compound & space group & case & functional & result \\
\hline
Al2 As3 Ga3 N2 & R3m, #160 & lattice parameters set to Ga$_{3}$Al$_{2}$N$_{2}$P$_{3}$ values & DFT-r2SCAN & nearest-neighbor distance averaged over all atoms 2.099 Å; ⟨d⟩ from the As site to its 4 NNs 2.318 Å \\
Ti2TaMoNb2C6 & C2 & -1.5% biaxial strain in the (001) plane, other dimensions held & DFT-r2SCAN & nearest-neighbor distance averaged over all atoms 2.162 Å; distance from titanium to the closest atom in its first coordination shell 2.149 Å; longest Ti–X distance (X = first-shell neighbor) 2.189 Å \\
CaCd$_{5}$As$_{4}$ (calcium cadmium arsenide) & P-3m1, #164 & lattice parameters set to CaMg$_{5}$As$_{4}$ values & DFT-r2SCAN & nearest-neighbor distance averaged over all atoms 2.730 Å; average first-shell bond length around the Cd site 2.763 Å \\
Al4 As4 B1 Sb1 & I-4m2, #119 & applied [100]–[001] shear of +4.5% & DFT-HSE06 & nearest-neighbor distance averaged over all atoms 2.383 Å; distance from boron to the closest atom in its first coordination shell 2.217 Å; longest B–X distance (X = first-shell neighbor) 2.304 Å \\